Computed values

1. isolated N2 molecule on unsupported graphene perforated by a one-ring, six-atom pore: RPBE-D3(0) on r2SCAN+rVV10 geometries (remark: r2SCAN+rVV10 missed its lab check on the few such cases measured; a lower path may be missing; the gas bonds to the opening on its way, and may stay there; the molecule can also react with the sheet; partly strain, at r2SCAN+rVV10's lattice constant) permeation TS energy (gas-phase reference) 0.41 eV, penetration barrier relative to the physisorption minimum 0.52 eV